First-principles data

At the PBEsol + harmonic transition-state theory on rescaled r²SCAN geometries and vibrations level, N diffusing interstitially in TiC (Fm-3m, cubic) (ground state N on a C site with the C atom pushed out, 1 bar each of NH3 and H2, dilute limit, no compound formation) (remark: not checked against measurements; the lowest interstitial has a host atom off its site, which may take a high barrier to reach; in the undisturbed crystal it would dissolve less, bind to vacancies much more strongly and perhaps move faster) shows a log10 permeability in atoms/(m·s) at 100 °C of -39.0, a log10 permeability in atoms/(m·s) at 400 °C of -11.1 and a log10 permeability in atoms/(m·s) at 800 °C of 2.1.